First-principles data

Fe1 In1 Rh1 Zr1 in F-43m, no. 216 by DFT (PBEsol) => energy of formation -0.45 eV per atom
Ca2 Cu3 Ga4 Ni1 in P-4m2, no. 115 by MACE-MPA-0 (machine-learned potential) => shear modulus (Hill average) 17.86 GPa, Young's modulus (Hill average) 48.98 GPa, elastic constant C11 95.96 GPa, elastic constant C12 30.53 GPa, elastic constant C13 58.13 GPa, elastic constant C33 90.93 GPa